DFT results

Task: estimate the PBEsol result for Ta2VC2 (R-3m).
Answer: compression modulus 275 GPa